Computed values

* Bi2RuO6 (No. 12), -0.8% biaxial strain in the (100) plane: PBEsol+DMFT largest lasting magnetic moment of any d shell in the paramagnetic regime 0.251 μB, largest instantaneous d-shell magnetic moment 1.677 μB, m*/m_band 1.202